crystal	symmetry	system	functional	remark	result
Ag$_7$Au	P-1, #2	-	GGA-PBEsol	-	N(E) within ~0.4 eV of E$_F$ 0.257 states/eV per atom
RhSb	Pnma, #62	(001) face, film thickness 6.3 Å	HSEsol	-	theoretical E$_g$ 0.00 eV
Y$_6$BiSb$_2$O$_6$	Fmmm, #69	-	MACE-MPA-0 (machine-learned potential)	-	S-wave velocity of the polycrystalline material 2.225 km s⁻¹; θ$_D$ from elastic constants 273.9 K
TiSnPt2Se8	P-1	Sb substituting for Pt, 1 in 4	HSE	doubtful: it includes the strain energy of another functional's geometry	substitutional energy 0.96 eV